Simulation summary

With RPBE, we obtain for bulk diffusion of N in fcc Ir (remark: the same calculation in r2SCAN missed its lab check) an energy of substitutional N above the most favourable N configuration there of 0.81 eV and an energy penalty for interstitial occupancy by N relative to its most stable state there of 0.00 eV.
Calculations on N diffusion along the (10-13)[1-210] symmetric tilt grain boundary in hcp Ru with DFT-PBEsol (remark: the same calculation in r2SCAN missed its lab check) yield an energy of substitutional N above the most favourable N configuration there of 1.55 eV and an energy penalty for interstitial occupancy by N relative to its most stable state there of 0.00 eV.